r²SCAN-D4//ωB97X-D3(BJ) predicts that dissociative electron attachment to gas-phase SbClBr yielding SbBr⁻ + Cl (remark: not checked against measurements) has a reaction threshold energy from thermochemistry at 0 K of 1.73 eV. rev-vdW-DF2//r²SCAN+rVV10 gives the reaction phenol → C6H5O* + H* (by C-H scission) on bare W(110) surface (1.13 nm² cell) (remark: not checked against measurements) a reaction energy to the adsorbed products, relative to the separated reactants of -2.73 eV. HSE06 ΔSCF on r²SCAN+rVV10 geometries gives a C atom (in C4H10Ga; bonded to 3 H and C; one of 2 alike) of reacted GaEt3 (split into C4H10Ga (on O) and C2H5 (on Si)) on dried a-SiO2 with strained, exposed Si atoms and 1.4 free OH groups per nm² (coverage 0.69 per nm²) (remark: its lab check passed, but had no case like this; one small patch, and a learned potential made the glass; the surface is metastable, as it has a lower form; other products may be lower) a BE(C 1s) relative to E_vac of the surface prior to adsorption (single-line experimental calibration) of 290.26 eV. r²SCAN+rVV10 gives a copper-for-germanium substitution (Cu_Ge) in rhombohedral GeTe a dNN(Cu–Te) at q = -1 of 2.51 Å and a Δr(Cu) from the lattice site, q = -1 of 1.05 Å. DFT (PBEsol) predicts that sulfur atoms randomly occupying carbon lattice sites in hexagonal tungsten carbide (WC) (P-6m2, no. 187) (11.8 per 100 lattice sites, or 24% of the C sites) has a theoretical density of 14.9 g/cm³ and a volumetric strain with respect to the ideal crystal with an equal number of sites (error bar of at least 0.5 percentage points) of 8.5 %. transition-state theory on HSE06-D3(BJ)//r²SCAN+rVV10 gives the reaction SiH2CH3* → SiH* + CH4(g) (elimination from an adsorbed fragment; the group's CH3 leaves with one of its own H atoms) at the two atoms of one dimer (Si-SiH2CH3 and Si-H) on Si(001)-(2×1) with all other surface sites capped by H (2.36 nm² cell) (remark: not checked against measurements) a lg(k/s⁻¹) at 400 °C of -7.3, a lg(k/s⁻¹) at 600 °C of -2.5, a lg(k/s⁻¹) at 800 °C of 0.5 and a lg(k/s⁻¹) at 1000 °C of 2.5. CCSD(T)//ωB97X-D3(BJ) gives the gas-phase dissociative electron attachment e⁻ + iPrNH2 → CH3CHNH2 + CH3⁻ (parent molecule: isopropylamine) (remark: not checked against measurements) a reaction threshold energy from thermochemistry at 0 K of 3.46 eV. hybrid DFT (HSE06) predicts that wurtzite AlN with Ge on 12.5% of the cation sites and compensating vacancies on 4.17% of the cation sites (stress-free, one quasi-random Al40Ge6N48 cell) (remark: the same calculation in r2SCAN+rVV10 missed its lab check) has a high-frequency dielectric constant perpendicular to the c axis of 4.25 and an electronic dielectric constant along [0001] of 4.41. ωB97M-V//ωB97X-D3(BJ) predicts that gaseous IrI⁻ (anion of: iridium monoiodide) (remark: a ground state's spin is unsure) has a spin multiplicity of the ground state of 4. HISS predicts that a tellurium-for-oxygen substitution (Te_O) in beta-Ga2O3 (C2/m, no. 12) (on the O site with 3 Ga neighbours at a mean 1.91 Å, net spin 1 μB at charge +3 and 0 μB at charge +2) (remark: one charge is never the lowest (negative U); the host also self-traps holes; such values missed their lab check) has a photon energy of vertical emission on hole capture at charge +2, if radiative of 0.78 eV and a Franck-Condon photoionization energy for hole release from charge +3 of 3.25 eV. hybrid DFT (HSE06) predicts that an O vacancy with an extra NH near the interface between amorphous InGaZnO4 and its amorphous SiO2 overlayer (structural model 2) (5.7 Å into the amorphous SiO2 from interface 1) (remark: one site in one model; not checked against measurements) has a NH-radical binding energy (bound if >0), q = 0 before and after binding of 5.83 eV, a binding energy of NH relative to the isolated radical (Fermi energy at the a-InGaZnO4 valence-band maximum, positive if favourable) of 2.54 eV, a BE vs. free NH radical (mid-gap EF in a-InGaZnO4, positive = bound) of 5.17 eV and an energy gained on binding a free NH radical with the Fermi level at the bottom of the amorphous InGaZnO4 conduction band of 5.83 eV. LAK on r²SCAN geometries gives an H atom (neighbours Zn at 1.66 Å (which has 4 O), In at 1.98 Å (4 O); nearest O at 2.50 and 2.61 Å) at interstitial H (charge -1; as H on metal; nearest metals Zn at 1.7 Å, In at 2.0 Å, Ga at 2.9 Å, Zn at 2.9 Å and Zn at 3.2 Å) in amorphous indium gallium zinc oxide with an atomic ratio of In:Ga:Zn = 3:1:2 (remark: such values missed their lab check, which had only other elements; a learned potential made the glass; usually not the lowest form at this charge) a ²H quadrupole coupling C_Q (eQV_zz/h) of 0.044 MHz and an asymmetry ηQ of the quadrupole coupling tensor of 0.78. PBEsol + Landauer transport gives S on the Ni site at the (111) twin boundary in MnP-type NiSi (2.63 solute atoms per nm²) (remark: the same calculation in r2SCAN missed its lab check on pure metals' clean boundaries; may not be converged) a RA_doped − RA_clean of 0.28 fΩ m², an area-normalized resistance of 1.75 fΩ m², a R̄ of 52.0 % and a Landauer conductance per unit area of 0.2977 ×10¹⁵ S/m². r²SCAN-D4//ωB97X-D3(BJ) predicts that gaseous Ru(CO)3(NH3) (name: amminetricarbonylruthenium) (remark: not checked against measurements) has a vertical ionization energy of 7.62 eV, an adiabatic ionization energy of 6.97 eV, an EA_vert of 0.51 eV, an EA (adiabatic) of 0.82 eV and a first VDE of the corresponding monoanion of 1.34 eV. harmonic transition-state theory on r²SCAN+rVV10//rev-vdW-DF2 predicts that CH3N(CH2)CH3(ads) → CH3N(CH)CH3(ads) + H(ads) on Ni-terminated δ-Ni2Si(100) (axes b < a < c) (remark: the same calculation in rev-vdW-DF2 missed its lab check on barriers) has a log₁₀ of the forward rate constant kf (s⁻¹) at 200 °C of 5.5, a log₁₀ of the forward rate constant kf (s⁻¹) at 300 °C of 6.8, a log₁₀ of the forward rate constant kf (s⁻¹) at 400 °C of 7.7 and a log10(k_rev/s⁻¹) at 300 °C, per site at unit coverages of 8.7. scalar-relativistic CCSD(T) gives a single gas-phase pair of neutral H and Cr atoms (lowest electronic state found, head-on collision, by centre-of-mass energy) (remark: not checked against measurements) a r_min at 1 eV of 1.119 Å, a r_min at 3 eV of 1.027 Å, a r_min at 10 eV of 0.847 Å, a r_min at 30 eV of 0.639 Å, a r_min at 100 eV of 0.4343 Å and a r_min at 300 eV of 0.2819 Å. r²SCAN+rVV10 predicts that a 3-layer stack of WSi2N4 in AbBcBbA BcCaCcB CaAbAaC stacking (sites lettered from the bottom, anions in capitals) has a perpendicular separation of neighbouring atomic planes across the gap between layers 1 and 2 from the bottom of 2.993 Å and a perpendicular separation of neighbouring atomic planes across the gap between layers 2 and 3 from the bottom of 2.993 Å. transition-state theory on r²SCAN+rVV10 gives the reaction Hf(NMe2)4 → C8H23HfN4* + H* (by C-H scission; Hf(NMe2)4 = tetrakis(dimethylamido)hafnium) at a full inhibitor layer of butylphosphonic acid (bound by BuPO3H2 → PC4H10O3* + ½ H2; 5.4 per nm²) on bare Cu(111) surface (1.48 nm² cell, gas at 10 Pa) (remark: not checked against measurements; a surface atom is drawn up, over an unknown barrier; from a constrained structure, not a true saddle; with estimated vibrations) a log10 of the pre-exponential factor for the reaction from the adsorbed state in s⁻¹ at 250 °C of 9.9 and a log10 of the first-order rate constant for reaction of the adsorbed species, in s⁻¹, at 250 °C of -27.7. r²SCAN-D4//ωB97X-D3(BJ) gives the gas-phase dissociative electron attachment e⁻ + BMe2F → BMe2 + F⁻ (remark: not checked against measurements) a reaction threshold energy from thermochemistry at 0 K of 3.84 eV. r²SCAN-D4//ωB97X-D3(BJ) gives dissociative electron ionisation of an isolated CClBr2 molecule giving neutral CClBr, Br⁺ and 2 outgoing electrons (remark: not checked against measurements) a reaction threshold energy from thermochemistry at 0 K of 14.27 eV. a collision-limit estimate on CCSD(T)//PBE0-D3(BJ) gives the gas-phase reaction Pt(C2H4)(CO)3 → Pt(CO)3 + C2H4 (remark: not checked against measurements; at the collision or kT/h limit) a log10 of an upper bound on the high-pressure rate constant in s⁻¹ at 200 °C of 13.0. B2GP-PLYP-D3(BJ)//ωB97X-D3(BJ) predicts that the splitting of a free SiFBrI molecule into neutral SiFBr and I fragments (remark: not checked against measurements) has a bond cleavage energy at 0 K of 1.37 eV. r²SCAN-D4//ωB97X-D3(BJ) gives the gas-phase dissociative electron attachment e⁻ + CoCp(CNMe) → Co(CNMe) + Cp⁻ (CNMe: methyl isocyanide) (remark: not checked against measurements) a reaction threshold energy from thermochemistry at 0 K of 2.17 eV. rev-vdW-DF2 on r²SCAN+rVV10 geometries gives the reaction Si-H + HF → Si-F + H2 of one molecule with one Si-H bond in hydrogenated amorphous silicon, with 10% H (modelled as H12Si108) (at one 1.49 Å bond picked as typical, with the attacked Si bonded to 2 H and 2 Si, and the leaving H to 1 Si) (remark: the same calculation in r2SCAN+rVV10 missed its lab check on reaction energies; a learned potential made the glass; some cells of the glass have a lower form) an energy of reaction (referenced to the free gas and pristine glass, with the byproduct desorbed to the gas phase, negative when favorable) of -0.91 eV. r²SCAN-D4/SMD//B3LYP-D4 predicts that the cleavage of the Si–Cl bond in Si(SiH3)3–Cl (a cluster model of halogen-etched silicon) by HF in aqueous solution (3 further explicit waters, etchant at 1 mol/L, associative path) (remark: this method missed its lab check; the change with temperature is unreliable; rough, as its top isn't a saddle; a lower path may exist) has a log10 of the Eyring rate constant per bond (s⁻¹) at 80 °C and 1 M etchant of 2.1. RPBE//rev-vdW-DF2 predicts that the reaction RhCl(PF3)2(g) + 2 N2O(g) → Rh(s) + 2 POF3(g) + 1/2 Cl2(g) + 2 N2(g) (remark: this method missed its lab check, putting depositions too far uphill) has a ΔE_rxn (electronic) of -4.94 eV, a ΔG_rxn (200 °C, each gas at 1 bar) of -5.89 eV, a ΔG_rxn (300 °C, each gas at 1 bar) of -6.06 eV and a ΔG_rxn (400 °C, each gas at 1 bar) of -6.23 eV. ωB97M-V//ωB97X-D3(BJ) gives gaseous PCl2(OEt) (name: dichloro(ethoxy)phosphine) a contribution of chlorine 3p atomic orbitals to the molecular orbital that loses an electron on vertical ionization of 43 %, a contribution of phosphorus 3p atomic orbitals to the molecular orbital that loses an electron on vertical ionization of 29 %, a contribution of phosphorus 3s atomic orbitals to the molecular orbital that loses an electron on vertical ionization of 19 % and an RMS radius of the orbital vacated by vertical ionization of 1.9 Å. optB88-vdW//rev-vdW-DF2 gives the reaction cyclo[CH2CH2CH2CH2CH2CH]* → cyclo[CH2CH2CH2CH2CHCH]* + H* on Ir(111) (remark: not checked against measurements) a reaction energy with each species adsorbed separately of -0.01 eV. harmonic transition-state theory on r²SCAN+rVV10//rev-vdW-DF2 predicts that the reaction Ti(CH3C(CH2)CH3)CpCl2* → TiCpCl2* + CH3C(CH2)CH3* on Al-terminated γ-TiAl(110) (remark: the same calculation in rev-vdW-DF2 missed its lab check on barriers; the energy of spin polarization is rev-vdW-DF2's; may be too high, as its change with spin is borrowed; no saddle, as the path falls straight to the products; the slab's lower magnetic state isn't used) has a log₁₀ of the forward rate constant kf (s⁻¹) at 200 °C of 10.4, a log₁₀ of the forward rate constant kf (s⁻¹) at 300 °C of 10.9, a log₁₀ of the forward rate constant kf (s⁻¹) at 400 °C of 11.3 and a log10(k_rev/s⁻¹) at 300 °C, per site at unit coverages of 0.4. transition-state theory on optB88-vdW//r²SCAN+rVV10 (no better than guessing on published processes) predicts that the initial uptake of (benzene)(1,3-cyclohexadiene)ruthenium after the inhibitor bis(dimethylamino)dimethylsilane (100 Pa; a full layer wherever it stays) on bare Ru(0001) versus methylated amorphous SiO2 (a model of SiOCH), with 2.8 Si-CH3 and 1.4 OH per nm² (precursor at 10 Pa) (remark: r2SCAN+rVV10 missed its lab check on sticking probabilities; first steps on ideal surfaces, not a film's selectivity; one patch of a glass that a learned potential made; the slab may have a lower form; this approach missed its lab check on selectivity; uptake on Ru(0001) may be too high; uptake on SiOCH may be too low) has a base-10 logarithm of the uptake rate on Ru(0001) relative to SiOCH at 150 °C of 13.7, a base-10 logarithm of the uptake rate on Ru(0001) relative to SiOCH at 250 °C of 11.3 and a base-10 logarithm of the uptake rate on Ru(0001) relative to SiOCH at 350 °C of 10.5. HSE06 on r²SCAN geometries predicts that an O atom (bonded to 3 Ga at 1.87 to 1.94 Å) in a-In-Ga-O (cation ratio In:Ga = 1:1) (defect-free, quenched sample 4) (remark: such values missed their lab check; a learned potential made the glass) has a ¹⁷O C_Q of 6.02 MHz. ωB97X-D3(BJ) gives gaseous MgH(NHMe) (name: hydrido(methylamido)magnesium) a ZPVE of 1.588 eV, a minimum harmonic frequency ω_min of 145 cm^-1 and a largest harmonic wavenumber of 3589 cm^-1.